First-principles data

formula	case	theory	remark	Q_Bader of Ga (ground state) [e]	net Bader charge of the core-ionized gallium atom, core-hole charge included [e]
pristine am-InGaZnO4 surface	surface Ga atom (bonded to 3 O, and to C of the adsorbate; 0.8 Å below the adsorbate-free surface's top heavy atom) beside the adsorbed product of the step AlMe2* → AlMe* + Me* (earlier: AlMe3 monomer dissociates at its bond to Me), coverage 0.86 per nm²	r²SCAN on r²SCAN+rVV10 geometries	one small patch, and a learned potential made the glass; the product may have lower forms	1.63	1.99